Computed values

tetragonal Cd2ZnSeTe2 (space group I-4m2), +3.6% shear, axes [001] and [100] by DFT-PBEsol => computed lowest direct band-gap energy E_dir 0.523 eV
cubic MgHfPtZn (space group F-43m), (001)-plane biaxial strain: +1.5% by MACE-MPA-0 (machine-learned potential) (remark: without LO-TO splitting) => top zone-centre optical mode 257 cm-1
tetragonal V8Rh (space group I4/mmm), +2.4% [001] uniaxial strain, lateral dimensions fixed by PET-OMat-S (machine-learned potential) (remark: without LO-TO splitting) => top zone-centre optical mode 303 cm-1
CdRhNiIn (space group F-43m) by DFT-PBEsol => mean density of states in a window of roughly ±0.2 eV centred on EF 0.607 states/eV per atom, average vF 4.582 10⁵ m/s
tetragonal Zn2SnS4 (space group I-4) by DFT-HSE06 => second-order elastic constant C13 28.06 GPa, second-order elastic constant C33 60.24 GPa, second-order elastic constant C44 32.09 GPa, νH 0.247, polycrystalline longitudinal elastic wave velocity vl 4.319 km/s, vt (polycrystal) 2.503 km/s
triclinic CuAgSe4O10 (space group P-1) by rVV10 => B0 27 GPa
monoclinic Rb2TiCl2I4 (space group C2/m) by DFT-r2SCAN (remark: doubtful) => low-frequency dielectric constant 13.4
Al3GaC2O2 (space group Fmm2), +0.8% uniaxial strain along [010] by DFT-HSE06 => volume 11.4 Å³/atom